Calculated properties

Crystal & Symmetry & Functional & Computed minimum vertical band gap [eV] \\
\hline
Rb2HgSe2 & I4/mmm & HSE06 hybrid DFT & 2.662 \\